Simulation summary

[r2SCAN meta-GGA] ordered Sn₀.₅Ge₀.₅C₂ (P-3m1): volume = 10.9 Å^3/atom